Relaxed structures from a DFT study of these cases:
- an O vacancy with added H near the interface of amorphous SiO2 on amorphous InGaZnO4
- an O vacancy near the interface of amorphous SiO2 on amorphous InGaZnO4

They can include metastable forms and reference structures, such as a clean host or a free molecule. Learned potentials proposed many of the starting structures, and made any amorphous part.

A periodic cell (Ga20HIn20O149Si35Zn20, charge -1), relaxed in r2SCAN:
245
Lattice="11 0 0 0 11 0 0 0 26.3236" pbc="T T T"
O 6.904 4.545 0.002
O 4.781 10.312 0.012
Si 9.317 10.063 0.091
O 7.627 9.978 0.154
O 9.783 0.543 0.357
O 6.746 1.893 0.396
O 1.54 7.495 0.519
Zn 8.869 2.142 0.587
O 4.66 3.747 0.553
Zn 0.465 5.778 0.569
Ga 6.292 0.162 0.729
O 2.163 2.514 0.719
O 2.14 10.457 0.807
In 5.425 5.803 0.942
O 9.565 6.038 0.951
O 6.675 7.468 1.142
O 9.994 9.047 1.185
In 8.655 7.549 1.933
Ga 0.904 8.71 1.924
Zn 3.003 3.89 1.976
In 1.914 1.011 2.201
O 9.057 3.233 2.157
O 1.069 4.743 2.185
O 6.062 10.783 2.487
O 4.301 5.401 2.674
Zn 4.63 9.371 2.717
O 2.692 8.454 2.84
Ga 10.696 3.619 2.854
O 10.929 7.469 3.089
O 0.736 10.252 3.133
O 6.009 2.853 3.156
O 0.449 2.018 3.312
O 3.523 10.926 3.331
O 3.144 2.54 3.435
Zn 7.869 2.493 3.457
Zn 3.663 6.99 3.74
O 8.16 8.548 3.695
Ga 5.566 4.52 3.787
O 7.028 5.643 3.904
Zn 0.799 5.912 3.91
Zn 7.41 10.292 3.869
In 5.045 1.213 4.008
O 8.561 0.836 4.224
Ga 2.248 9.848 4.155
O 5.132 8.214 4.26
O 10.369 4.529 4.496
In 10.645 0.618 4.657
In 9.957 8.19 4.811
O 2.418 6.143 4.937
Zn 6.832 7.408 4.887
Ga 2.563 2.224 5.17
O 6.167 10.892 5.282
O 1.756 0.573 5.388
O 4.774 4.596 5.449
In 8.409 4.944 5.377
O 7.287 3.159 5.579
O 2.662 9.019 5.712
O 10.605 9.849 5.779
O 4.263 1.902 5.914
O 8.6 6.961 5.883
Zn 5.026 9.319 5.968
O 0.199 7.005 6.11
O 10.11 1.867 6.312
O 1.872 3.569 6.28
Zn 10.873 3.661 6.329
Ga 3.164 4.993 6.286
In 7.922 1.242 6.353
Ga 1.901 7.537 6.516
Ga 5.646 3.518 6.733
O 6.212 7.945 6.936
In 1.992 10.501 7.248
O 9.454 4.773 7.299
O 3.031 6.402 7.446
Ga 9.998 6.632 7.509
O 8.176 10.508 7.473
O 6.14 1.835 7.616
Zn 10.042 9.834 7.647
O 4.249 10.156 7.575
Ga 4.509 0.978 7.657
O 6.596 4.921 7.663
O 4.011 3.914 7.9
Ga 7.518 8.832 7.878
O 2.749 1.274 8.207
O 1.579 8.629 8.181
Zn 10.363 1.671 8.342
O 9.216 8.132 8.305
Ga 2.396 3.048 8.443
Zn 5.656 6.611 8.351
O 0.321 0.006 8.475
O 8.493 2.228 8.463
Ga 7.973 4.04 8.595
O 0.56 3.256 8.756
O 0.36 6.169 8.785
Ga 6.83 1.473 9.409
In 2.285 6.97 9.402
O 4.355 7.636 9.492
O 6.837 9.098 9.589
O 5.04 0.726 9.696
Ga 10.779 4.684 9.662
In 4.758 9.622 9.726
Zn 4.842 4.12 9.825
O 6.627 3.309 9.926
O 8.944 4.904 9.94
Zn 0.935 9.661 9.975
O 3.132 3.053 10.244
O 6.287 6.117 10.428
O 3.482 5.572 10.584
O 2.846 10.13 10.745
O 7.682 0.711 10.866
In 8.372 9.633 10.864
O 10.325 10.33 10.871
In 3.157 1.139 10.959
O 1.388 8.021 11.095
Ga 7.932 5.867 11.215
O 0.536 4.99 11.329
Ga 4.781 6.749 11.306
O 9.777 2.532 11.425
Zn 2.363 4.281 11.523
O 8.979 7.316 11.663
Ga 10.581 0.907 11.816
In 7.742 2.699 11.786
O 1.279 1.609 11.962
O 4.762 8.513 12.041
In 0.137 6.933 12.348
O 5.72 2.528 12.356
Zn 10.575 3.855 12.612
O 7.619 4.669 12.591
In 2.695 8.952 12.716
O 7.574 9.493 12.794
O 3.611 1.125 13.052
O 4.576 5.735 13.072
O 9.935 0.085 13.42
O 2.189 6.882 13.396
Si 5.114 1.552 13.536
O 2.458 4.182 13.458
Zn 8.517 7.932 13.536
Ga 5.763 9.215 13.51
Zn 7.915 0.243 13.626
O 10.235 5.524 13.642
O 5.936 0.148 13.657
O 10.406 8.419 13.725
O 1.376 10.182 13.776
In 5.963 4.237 13.889
Si 3.123 5.638 13.884
In 1.901 2.042 13.973
O 8.213 2.127 13.999
O 10.857 2.713 14.153
Si 10.839 9.918 14.163
O 6.665 7.782 14.396
O 4.089 9.217 14.508
O 5.103 2.547 14.785
Si 9.454 2.578 14.965
Si 9.763 5.48 15.185
O 8.666 6.674 15.43
O 9.082 4.057 15.533
O 6.364 5.324 15.53
O 3.441 5.657 15.473
Si 7.013 6.754 15.617
O 10.383 10.087 15.734
O 2.097 2.025 15.958
O 0.052 5.697 16.122
Si 4.058 9.698 16.07
O 9.691 1.603 16.233
O 5.38 10.606 16.271
O 2.74 10.52 16.486
O 7.899 10.77 16.505
Si 9.495 0.058 16.67
Si 3.613 5.122 16.993
O 6.654 7.433 17.039
Si 2.467 1.006 17.117
O 4.415 3.744 17.056
O 4.215 8.477 17.108
Si 6.504 0.188 17.25
O 6.318 1.789 17.412
O 2.117 4.949 17.606
Si 0.601 5.502 17.616
Si 4.957 2.525 17.933
Si 5.262 7.51 17.868
O 3.788 1.411 17.983
O 4.47 6.115 17.95
O 1.276 0.931 18.208
O 9.894 10.87 18.218
O 0.574 6.981 18.288
O 10.663 4.508 18.485
O 6.423 10.533 18.732
Si 10.962 0.731 19.09
Si 9.557 3.562 19.222
O 5.729 8.065 19.328
O 5.304 3.074 19.427
O 10.264 2.124 19.522
O 2.606 8.012 19.669
Si 1.153 7.293 19.752
Si 5.842 9.592 19.901
O 4.312 9.93 20.34
O 0.323 10.951 20.446
O 2.985 3.772 20.454
O 1.305 5.891 20.522
O 0.173 8.307 20.549
Si 4.585 3.777 20.676
O 9.136 4.21 20.688
O 5.027 5.331 20.849
Si 3.326 8.784 20.906
H 0.609 3.502 20.992
Si 1.684 4.452 21.14
O 6.715 9.77 21.24
Si 0.608 9.658 21.348
O 4.068 7.667 21.824
O 2.173 9.533 21.75
O 4.953 2.985 22.036
Si 4.987 6.365 22.087
Si 8.845 3.952 22.256
O 6.507 6.838 22.316
O 7.554 3.007 22.474
O 1.974 4.758 22.7
O 10.805 9.783 22.721
O 8.874 8.004 22.824
Si 6.744 10.338 22.777
O 6.081 0.814 22.88
Si 6.126 2.417 22.986
O 10.182 3.391 22.971
O 8.563 5.371 23.055
O 8.325 10.572 23.102
Si 7.833 6.837 23.202
O 4.421 5.56 23.4
Si 9.414 9.428 23.414
O 6.083 9.305 23.803
Si 2.951 5.065 23.928
O 5.825 2.896 24.505
Si 10.584 3.422 24.555
O 0.759 2.34 24.794
O 2.989 3.689 24.792
O 2.379 6.347 24.75
O 7.523 6.894 24.799
O 9.678 9.352 24.995
O 3.009 0.927 25.106
O 10.924 4.911 25.143
O 2.841 9.088 25.077
O 9.148 3.151 25.297
Si 2.26 2.365 25.429
In 8.713 5.259 25.608
In 6.184 8.454 25.646
Si 2.758 7.585 25.731
Si 3.174 10.484 25.887
Si 5.972 3.213 26.089
O 4.307 7.295 26.222

A periodic cell (Ga20HIn20O149Si35Zn20, net moment 1 μB), relaxed in r2SCAN:
245
Lattice="11 0 0 0 11 0 0 0 26.3236" pbc="T T T"
O 6.913 4.537 0.015
O 4.772 10.294 0.046
Si 9.322 10.071 0.095
O 7.63 9.969 0.172
O 9.777 0.548 0.39
O 6.739 1.888 0.409
O 1.551 7.484 0.533
Zn 8.861 2.149 0.592
O 4.665 3.755 0.56
Zn 0.463 5.778 0.569
Ga 6.292 0.155 0.733
O 2.174 2.505 0.729
O 2.125 10.435 0.818
In 5.435 5.797 0.934
O 9.558 6.038 0.95
O 6.673 7.468 1.149
O 10.008 9.05 1.182
In 8.659 7.565 1.907
Ga 0.922 8.722 1.911
Zn 3.014 3.884 1.972
In 1.913 1.008 2.203
O 9.062 3.228 2.173
O 1.071 4.738 2.189
O 6.064 10.781 2.495
O 4.318 5.404 2.676
Zn 4.629 9.376 2.716
O 2.717 8.458 2.842
Ga 10.701 3.616 2.861
O 10.95 7.474 3.084
O 0.743 10.249 3.141
O 6.013 2.845 3.164
O 0.459 2.018 3.325
O 3.523 10.932 3.335
O 3.15 2.543 3.441
Zn 7.872 2.489 3.465
Zn 3.674 6.99 3.745
O 8.171 8.549 3.677
Ga 5.569 4.513 3.789
O 7.03 5.632 3.91
Zn 0.808 5.912 3.903
Zn 7.416 10.291 3.87
In 5.048 1.208 4.013
O 8.565 0.833 4.234
Ga 2.255 9.847 4.159
O 5.146 8.216 4.265
O 10.37 4.53 4.5
In 10.651 0.618 4.661
In 9.966 8.186 4.795
O 2.425 6.139 4.933
Zn 6.843 7.407 4.877
Ga 2.569 2.219 5.172
O 6.173 10.888 5.284
O 1.76 0.568 5.395
In 8.411 4.943 5.381
O 4.777 4.592 5.45
O 7.296 3.158 5.577
O 2.665 9.015 5.712
O 10.588 9.847 5.769
O 4.269 1.897 5.915
O 8.601 6.962 5.857
Zn 5.039 9.316 5.976
O 0.202 7.006 6.099
O 10.117 1.869 6.312
O 1.877 3.568 6.275
Zn 10.88 3.663 6.334
Ga 3.168 4.991 6.286
In 7.933 1.247 6.36
Ga 1.902 7.535 6.516
Ga 5.648 3.518 6.737
O 6.226 7.948 6.946
O 9.46 4.779 7.289
In 2.006 10.496 7.255
O 3.027 6.399 7.445
Ga 10.011 6.631 7.504
O 8.183 10.512 7.476
O 6.146 1.838 7.613
Zn 10.051 9.831 7.644
O 4.255 10.154 7.576
Ga 4.516 0.975 7.663
O 6.605 4.923 7.656
O 4.014 3.913 7.898
Ga 7.525 8.84 7.889
O 2.753 1.275 8.2
O 1.575 8.628 8.174
Zn 10.368 1.669 8.346
O 9.223 8.128 8.285
Ga 2.4 3.047 8.442
Zn 5.676 6.617 8.368
O 0.327 0.005 8.467
O 8.5 2.234 8.456
Ga 7.973 4.042 8.6
O 0.564 3.262 8.745
O 0.371 6.165 8.774
Ga 6.832 1.479 9.408
In 2.289 6.976 9.4
O 4.358 7.642 9.488
O 6.849 9.101 9.601
O 5.042 0.725 9.688
Ga 10.783 4.687 9.66
In 4.767 9.623 9.744
Zn 4.843 4.116 9.834
O 6.63 3.313 9.921
O 8.948 4.921 9.926
Zn 0.932 9.667 9.983
O 3.132 3.053 10.24
O 6.287 6.12 10.419
O 3.485 5.572 10.574
O 2.846 10.134 10.737
O 7.681 0.713 10.855
In 8.369 9.644 10.897
O 10.319 10.345 10.86
In 3.15 1.142 10.963
O 1.388 8.024 11.088
Ga 7.933 5.869 11.214
O 0.538 4.995 11.323
Ga 4.781 6.748 11.31
O 9.773 2.54 11.415
Zn 2.365 4.285 11.522
O 8.972 7.324 11.66
Ga 10.575 0.916 11.822
In 7.74 2.685 11.801
O 1.275 1.617 11.956
O 4.765 8.52 12.031
O 5.713 2.527 12.343
In 0.141 6.937 12.35
Zn 10.574 3.862 12.609
O 7.615 4.667 12.58
In 2.698 8.956 12.724
O 7.581 9.497 12.822
O 3.606 1.125 13.046
O 4.576 5.737 13.062
O 9.927 0.086 13.414
O 2.193 6.885 13.385
Si 5.109 1.553 13.528
O 2.457 4.185 13.451
Zn 8.518 7.923 13.549
Ga 5.761 9.214 13.516
O 5.931 0.15 13.649
O 10.235 5.53 13.636
Zn 7.91 0.235 13.699
O 10.409 8.423 13.715
O 1.371 10.192 13.759
In 5.962 4.238 13.89
Si 3.123 5.64 13.882
In 1.899 2.044 13.976
O 8.21 2.132 14.001
O 10.853 2.713 14.141
Si 10.837 9.923 14.158
O 6.646 7.767 14.383
O 4.083 9.218 14.503
O 5.1 2.55 14.775
Si 9.456 2.585 14.965
Si 9.764 5.489 15.182
O 8.66 6.682 15.411
O 9.085 4.066 15.527
O 6.369 5.315 15.531
O 3.443 5.655 15.467
Si 7.004 6.752 15.613
O 10.381 10.093 15.726
O 2.092 2.029 15.957
O 0.049 5.712 16.12
Si 4.053 9.699 16.07
O 9.694 1.608 16.229
O 5.38 10.602 16.263
O 2.735 10.525 16.476
O 7.895 10.783 16.479
Si 9.494 0.063 16.666
Si 3.607 5.119 16.991
O 6.647 7.434 17.031
Si 2.46 1.007 17.117
O 4.41 3.741 17.052
O 4.209 8.477 17.105
Si 6.501 0.187 17.245
O 6.312 1.787 17.411
O 2.109 4.945 17.598
Si 0.596 5.506 17.617
Si 4.951 2.525 17.934
O 4.464 6.114 17.945
Si 5.256 7.509 17.866
O 3.782 1.411 17.982
O 1.266 0.927 18.202
O 9.882 10.872 18.214
O 0.577 6.981 18.294
O 10.645 4.516 18.475
O 6.432 10.526 18.724
Si 10.952 0.733 19.088
Si 9.562 3.57 19.235
O 5.729 8.062 19.324
O 5.301 3.077 19.426
O 10.254 2.126 19.51
O 2.61 8.003 19.678
Si 1.153 7.29 19.76
Si 5.843 9.59 19.897
O 4.313 9.93 20.332
O 0.31 10.953 20.444
O 2.985 3.775 20.458
O 1.295 5.886 20.53
O 0.175 8.307 20.554
Si 4.584 3.781 20.676
O 9.14 4.21 20.7
O 5.024 5.337 20.851
Si 3.328 8.787 20.907
H 0.612 3.494 21
Si 1.682 4.449 21.145
O 6.71 9.767 21.242
Si 0.608 9.662 21.346
O 2.175 9.543 21.746
O 4.072 7.676 21.834
O 4.958 2.995 22.039
Si 4.984 6.369 22.089
Si 8.849 3.953 22.265
O 6.507 6.836 22.325
O 7.56 3.009 22.487
O 1.973 4.75 22.709
O 10.808 9.785 22.722
O 8.874 8.005 22.839
Si 6.742 10.341 22.775
O 6.078 0.816 22.881
Si 6.128 2.419 22.987
O 10.186 3.391 22.982
O 8.566 5.37 23.077
O 8.322 10.574 23.102
Si 7.833 6.839 23.208
O 4.421 5.561 23.405
Si 9.416 9.436 23.412
O 6.081 9.316 23.814
Si 2.956 5.051 23.93
O 5.827 2.892 24.512
Si 10.585 3.415 24.564
O 0.758 2.332 24.813
O 2.996 3.672 24.796
O 2.383 6.322 24.774
O 7.52 6.894 24.808
O 9.68 9.372 24.997
O 3.007 0.91 25.126
O 2.843 9.072 25.088
O 10.923 4.906 25.158
O 9.147 3.149 25.305
Si 2.263 2.354 25.434
In 8.715 5.257 25.596
In 6.187 8.45 25.643
Si 2.765 7.569 25.738
Si 3.168 10.466 25.9
Si 5.974 3.21 26.091
O 4.316 7.288 26.229

A periodic cell (Ga20HIn20O149Si35Zn20, charge -2, net moment 1 μB), relaxed in r2SCAN:
245
Lattice="11 0 0 0 11 0 0 0 26.3236" pbc="T T T"
O 7.624 9.988 0.136
Si 9.313 10.054 0.088
O 9.791 0.537 0.318
O 6.758 1.899 0.382
O 4.655 3.734 0.547
O 1.529 7.51 0.503
Zn 8.879 2.133 0.581
Zn 0.471 5.783 0.568
Ga 6.293 0.171 0.725
O 2.147 2.526 0.71
O 2.161 10.486 0.793
In 5.413 5.808 0.949
O 9.575 6.038 0.956
O 6.68 7.466 1.132
O 9.978 9.044 1.19
Ga 0.883 8.698 1.94
Zn 2.991 3.897 1.98
In 8.65 7.532 1.963
O 9.053 3.239 2.139
In 1.915 1.017 2.201
O 1.067 4.75 2.181
O 6.059 10.786 2.477
O 4.282 5.398 2.672
Zn 4.63 9.368 2.718
Ga 10.69 3.624 2.847
O 2.665 8.45 2.838
O 6.006 2.863 3.148
O 10.907 7.466 3.098
O 0.729 10.257 3.124
O 0.438 2.019 3.299
O 3.522 10.921 3.328
O 3.138 2.538 3.43
Zn 7.866 2.5 3.45
Zn 3.65 6.991 3.734
O 8.149 8.548 3.717
Ga 5.563 4.53 3.784
O 7.026 5.656 3.899
Zn 0.789 5.912 3.918
Zn 7.404 10.297 3.868
In 5.043 1.22 4.002
O 8.558 0.84 4.215
Ga 2.241 9.849 4.151
O 5.118 8.213 4.253
O 10.367 4.529 4.493
In 10.638 0.62 4.654
In 9.948 8.196 4.833
O 2.409 6.149 4.942
Zn 6.82 7.41 4.896
Ga 2.559 2.232 5.168
O 6.159 10.897 5.28
O 1.753 0.58 5.38
O 4.77 4.602 5.449
In 8.405 4.947 5.375
O 7.278 3.161 5.583
O 2.66 9.024 5.711
O 10.628 9.852 5.79
O 4.259 1.909 5.913
O 8.596 6.962 5.913
Zn 5.012 9.323 5.958
O 0.195 7.004 6.124
In 7.909 1.237 6.346
O 10.101 1.866 6.313
O 1.866 3.571 6.286
Zn 10.864 3.66 6.323
Ga 3.159 4.995 6.286
Ga 1.901 7.54 6.516
Ga 5.643 3.517 6.729
O 6.195 7.943 6.924
In 1.976 10.505 7.241
O 9.449 4.766 7.312
O 3.037 6.407 7.449
Ga 9.986 6.634 7.519
O 8.169 10.502 7.467
Ga 4.503 0.981 7.649
O 6.134 1.833 7.623
O 4.243 10.159 7.574
O 6.586 4.918 7.675
Zn 10.034 9.836 7.651
O 4.006 3.915 7.903
Ga 7.51 8.822 7.864
O 2.746 1.272 8.214
O 1.584 8.631 8.189
Zn 10.358 1.671 8.338
Zn 5.629 6.606 8.327
O 9.208 8.136 8.331
Ga 2.392 3.048 8.445
O 0.315 0.007 8.483
O 8.487 2.22 8.476
Ga 7.973 4.037 8.591
O 0.557 3.249 8.77
O 0.35 6.172 8.801
Ga 6.829 1.466 9.415
In 2.281 6.963 9.403
O 4.353 7.63 9.498
O 6.824 9.098 9.575
O 5.04 0.725 9.708
Ga 10.775 4.678 9.666
In 4.749 9.622 9.705
Zn 4.842 4.126 9.815
O 6.623 3.305 9.934
O 8.94 4.882 9.959
Zn 0.942 9.656 9.967
O 3.135 3.051 10.25
O 6.288 6.113 10.442
O 3.48 5.572 10.598
In 8.38 9.618 10.823
O 2.848 10.126 10.754
O 7.686 0.709 10.888
O 10.334 10.314 10.881
In 3.167 1.136 10.958
O 1.389 8.016 11.104
Ga 7.931 5.865 11.219
O 0.536 4.982 11.337
Ga 4.781 6.751 11.302
O 9.784 2.524 11.438
Zn 2.363 4.275 11.527
O 8.991 7.305 11.664
Ga 10.59 0.897 11.807
In 7.748 2.719 11.77
O 1.286 1.601 11.971
O 4.758 8.502 12.055
In 0.135 6.924 12.345
O 5.731 2.529 12.373
Zn 10.586 3.845 12.619
O 7.623 4.674 12.607
In 2.692 8.947 12.708
O 7.566 9.483 12.758
O 3.62 1.124 13.062
O 4.575 5.731 13.089
O 9.944 0.083 13.422
O 2.183 6.877 13.41
Zn 7.92 0.255 13.527
Si 5.122 1.549 13.547
O 2.457 4.176 13.469
Zn 8.518 7.943 13.518
Ga 5.769 9.214 13.502
O 10.235 5.514 13.649
O 5.946 0.144 13.665
O 10.404 8.412 13.733
O 1.381 10.172 13.793
In 5.962 4.235 13.888
Si 3.119 5.634 13.89
In 1.906 2.034 13.976
O 8.218 2.122 13.998
O 10.864 2.71 14.17
Si 10.84 9.913 14.164
O 6.69 7.798 14.412
O 4.098 9.214 14.516
O 5.111 2.541 14.8
Si 9.455 2.567 14.966
Si 9.766 5.468 15.188
O 9.086 4.046 15.545
O 6.361 5.331 15.531
O 3.432 5.656 15.484
O 8.677 6.66 15.456
Si 7.025 6.753 15.622
O 10.384 10.079 15.737
O 2.1 2.018 15.966
O 0.064 5.683 16.119
Si 4.066 9.697 16.071
O 9.686 1.595 16.242
O 5.38 10.615 16.28
O 2.747 10.514 16.498
O 7.902 10.755 16.535
Si 9.497 0.048 16.672
Si 3.613 5.122 16.999
Si 2.477 1.001 17.122
O 4.418 3.746 17.064
O 6.664 7.425 17.05
O 4.227 8.478 17.113
Si 6.507 0.189 17.256
O 6.33 1.792 17.42
O 2.12 4.946 17.623
Si 0.604 5.498 17.615
Si 4.965 2.526 17.934
Si 5.269 7.507 17.871
O 3.799 1.41 17.986
O 4.471 6.116 17.958
O 1.294 0.924 18.224
O 9.913 10.854 18.218
O 0.573 6.981 18.281
O 10.655 4.513 18.48
O 6.415 10.54 18.741
Si 10.97 0.725 19.09
Si 9.567 3.555 19.216
O 5.733 8.064 19.333
O 5.311 3.075 19.429
O 10.266 2.118 19.502
Si 1.153 7.298 19.743
O 2.605 8.02 19.661
Si 5.844 9.592 19.906
O 4.314 9.929 20.347
O 2.986 3.772 20.446
O 1.307 5.895 20.511
O 0.173 8.31 20.541
O 0.319 10.955 20.456
Si 4.585 3.774 20.677
O 9.124 4.188 20.672
O 5.029 5.326 20.852
Si 3.326 8.782 20.905
H 0.608 3.514 20.989
Si 1.688 4.459 21.134
O 6.725 9.771 21.237
Si 0.606 9.657 21.351
O 2.172 9.531 21.747
O 4.061 7.659 21.817
O 4.947 2.975 22.032
Si 4.988 6.365 22.088
Si 8.839 3.95 22.244
O 6.505 6.846 22.306
O 7.549 3.004 22.465
O 1.984 4.77 22.689
O 10.808 9.774 22.724
O 8.874 8.003 22.805
Si 6.751 10.334 22.777
O 6.085 0.809 22.873
Si 6.124 2.412 22.986
O 10.178 3.394 22.957
O 8.559 5.375 23.016
O 8.332 10.57 23.1
Si 7.835 6.836 23.192
O 4.425 5.563 23.4
Si 9.414 9.419 23.416
O 6.091 9.294 23.791
Si 2.947 5.085 23.928
O 5.819 2.891 24.499
Si 10.58 3.434 24.544
O 2.373 6.379 24.723
O 0.76 2.354 24.772
O 2.979 3.713 24.792
O 7.534 6.89 24.785
O 9.674 9.329 24.994
O 3.01 0.951 25.083
O 10.922 4.924 25.125
O 2.839 9.109 25.063
O 9.148 3.157 25.288
Si 2.255 2.381 25.424
In 8.71 5.263 25.628
In 6.184 8.457 25.649
Si 2.751 7.608 25.723
Si 3.182 10.508 25.87
Si 5.969 3.214 26.087
O 4.297 7.305 26.212
O 6.89 4.553 26.306
O 4.793 10.336 26.294

A periodic cell (Ga20HIn20O149Si35Zn20, charge -1, net moment 2 μB), relaxed in r2SCAN:
245
Lattice="11 0 0 0 11 0 0 0 26.3236" pbc="T T T"
O 6.904 4.546 0.001
O 4.782 10.314 0.01
Si 9.317 10.063 0.09
O 7.627 9.979 0.154
O 9.784 0.543 0.35
O 6.748 1.894 0.395
O 1.542 7.497 0.518
Zn 8.87 2.142 0.584
O 4.661 3.748 0.552
Zn 0.467 5.781 0.568
Ga 6.292 0.164 0.729
O 2.163 2.515 0.719
O 2.141 10.459 0.806
In 5.426 5.803 0.943
O 9.568 6.038 0.952
O 6.678 7.467 1.14
O 9.994 9.048 1.185
In 8.657 7.549 1.935
Ga 0.905 8.711 1.924
Zn 3.003 3.892 1.976
In 1.915 1.013 2.202
O 9.059 3.233 2.154
O 1.07 4.744 2.184
O 6.062 10.784 2.486
O 4.301 5.402 2.675
Zn 4.63 9.373 2.717
O 2.692 8.455 2.839
Ga 10.697 3.62 2.853
O 10.929 7.471 3.089
O 0.736 10.253 3.133
O 6.01 2.854 3.155
O 0.45 2.019 3.312
O 3.523 10.928 3.331
O 3.145 2.541 3.435
Zn 7.869 2.494 3.454
Zn 3.663 6.991 3.74
O 8.161 8.549 3.697
Ga 5.566 4.521 3.787
O 7.028 5.645 3.903
Zn 0.799 5.913 3.909
Zn 7.411 10.294 3.869
In 5.046 1.215 4.008
O 8.562 0.837 4.223
Ga 2.248 9.849 4.155
O 5.132 8.216 4.259
O 10.369 4.53 4.495
In 10.645 0.619 4.657
In 9.958 8.191 4.813
O 2.417 6.145 4.937
Zn 6.832 7.409 4.886
Ga 2.564 2.226 5.169
O 6.167 10.893 5.282
O 1.756 0.575 5.388
O 4.774 4.598 5.45
In 8.409 4.945 5.376
O 7.286 3.161 5.58
O 2.662 9.021 5.712
O 10.606 9.851 5.78
O 4.263 1.903 5.915
O 8.6 6.961 5.884
Zn 5.026 9.32 5.967
O 0.199 7.006 6.111
O 10.11 1.869 6.311
O 1.871 3.57 6.28
Zn 10.873 3.662 6.327
Ga 3.163 4.994 6.286
In 7.921 1.243 6.352
Ga 1.902 7.537 6.516
Ga 5.645 3.519 6.733
O 6.21 7.946 6.935
In 1.991 10.502 7.248
O 9.454 4.773 7.3
O 3.031 6.403 7.447
Ga 9.998 6.633 7.51
O 8.174 10.509 7.475
O 6.14 1.836 7.617
Zn 10.041 9.835 7.648
O 4.249 10.156 7.575
Ga 4.509 0.978 7.657
O 6.595 4.921 7.667
O 4.011 3.915 7.901
Ga 7.517 8.832 7.877
O 2.75 1.274 8.209
O 1.58 8.63 8.182
Zn 10.364 1.672 8.341
Zn 5.653 6.611 8.349
O 9.215 8.133 8.306
Ga 2.397 3.048 8.444
O 0.321 0.007 8.475
O 8.494 2.228 8.464
Ga 7.973 4.04 8.595
O 0.561 3.256 8.758
O 0.359 6.17 8.787
Ga 6.832 1.472 9.409
In 2.284 6.97 9.402
O 4.355 7.636 9.493
O 6.836 9.095 9.589
O 5.041 0.725 9.697
Ga 10.779 4.684 9.662
In 4.758 9.622 9.724
Zn 4.844 4.123 9.825
O 6.628 3.308 9.928
O 8.944 4.903 9.941
Zn 0.936 9.661 9.974
O 3.134 3.053 10.246
O 6.284 6.112 10.431
O 3.479 5.573 10.586
O 2.847 10.13 10.746
O 7.683 0.71 10.867
In 8.373 9.631 10.861
O 10.325 10.328 10.871
In 3.158 1.139 10.959
O 1.387 8.02 11.096
Ga 7.93 5.865 11.216
O 0.535 4.989 11.33
Ga 4.779 6.749 11.307
O 9.777 2.531 11.427
Zn 2.362 4.28 11.524
O 8.978 7.314 11.663
Ga 10.582 0.906 11.814
In 7.742 2.699 11.785
O 1.28 1.608 11.963
O 4.761 8.511 12.044
In 0.137 6.931 12.347
O 5.721 2.527 12.359
Zn 10.577 3.853 12.614
O 7.618 4.668 12.593
In 2.694 8.951 12.716
O 7.573 9.491 12.791
O 3.612 1.123 13.053
O 4.574 5.734 13.075
O 9.935 0.084 13.418
O 2.187 6.881 13.398
Si 5.114 1.551 13.538
O 2.456 4.18 13.46
Zn 8.516 7.931 13.535
Ga 5.763 9.214 13.51
Zn 7.915 0.244 13.618
O 10.234 5.522 13.642
O 5.937 0.147 13.659
O 10.406 8.417 13.724
O 1.376 10.181 13.777
In 5.96 4.236 13.889
Si 3.12 5.637 13.886
In 1.902 2.039 13.975
O 8.213 2.127 14.001
O 10.858 2.711 14.156
Si 10.838 9.917 14.161
O 6.666 7.782 14.398
O 4.089 9.216 14.51
O 5.103 2.545 14.787
Si 9.455 2.576 14.966
Si 9.764 5.478 15.185
O 8.667 6.671 15.432
O 9.085 4.056 15.536
O 6.364 5.322 15.531
O 3.437 5.655 15.475
Si 7.013 6.752 15.618
O 10.381 10.085 15.732
O 2.098 2.024 15.959
O 0.055 5.697 16.119
Si 4.058 9.698 16.071
O 9.69 1.601 16.236
O 5.379 10.608 16.273
O 2.74 10.519 16.489
O 7.899 10.768 16.51
Si 9.495 0.055 16.671
Si 3.609 5.12 16.995
O 6.654 7.429 17.041
Si 2.468 1.005 17.119
O 4.414 3.744 17.058
O 4.217 8.477 17.109
Si 6.503 0.188 17.252
O 6.321 1.789 17.415
O 2.114 4.945 17.61
Si 0.599 5.501 17.616
Si 4.958 2.525 17.934
Si 5.261 7.508 17.869
O 3.79 1.41 17.984
O 4.466 6.114 17.951
O 1.279 0.932 18.212
O 9.9 10.861 18.216
O 0.572 6.979 18.288
O 10.651 4.511 18.477
O 6.421 10.533 18.733
Si 10.962 0.729 19.089
Si 9.564 3.562 19.226
O 5.729 8.063 19.329
O 5.306 3.076 19.427
O 10.256 2.12 19.509
O 2.605 8.009 19.67
Si 1.15 7.292 19.752
Si 5.84 9.591 19.902
O 4.31 9.928 20.338
O 0.32 10.954 20.448
O 2.987 3.775 20.453
O 1.299 5.888 20.52
O 0.172 8.308 20.548
Si 4.586 3.777 20.676
O 9.133 4.201 20.686
O 5.029 5.331 20.849
Si 3.325 8.782 20.905
H 0.613 3.498 20.992
Si 1.684 4.452 21.14
O 6.713 9.77 21.241
Si 0.606 9.658 21.348
O 2.171 9.533 21.748
O 4.066 7.666 21.824
O 4.954 2.985 22.035
Si 4.987 6.366 22.087
Si 8.845 3.952 22.254
O 6.506 6.841 22.315
O 7.556 3.005 22.474
O 1.976 4.76 22.699
O 10.805 9.782 22.721
O 8.874 8.004 22.82
Si 6.744 10.338 22.777
O 6.081 0.814 22.88
Si 6.127 2.417 22.987
O 10.184 3.394 22.969
O 8.562 5.372 23.047
O 8.325 10.572 23.101
Si 7.834 6.838 23.2
O 4.422 5.56 23.4
Si 9.413 9.427 23.413
O 6.085 9.305 23.803
Si 2.952 5.067 23.928
O 5.825 2.896 24.505
Si 10.584 3.425 24.553
O 2.38 6.349 24.749
O 0.76 2.343 24.793
O 2.989 3.691 24.792
O 7.527 6.893 24.796
O 9.676 9.349 24.994
O 3.009 0.929 25.105
O 10.923 4.915 25.141
O 2.842 9.09 25.076
O 9.148 3.154 25.295
Si 2.26 2.367 25.428
In 8.714 5.261 25.611
In 6.186 8.454 25.647
Si 2.76 7.587 25.73
Si 3.174 10.486 25.886
Si 5.972 3.214 26.089
O 4.308 7.296 26.221
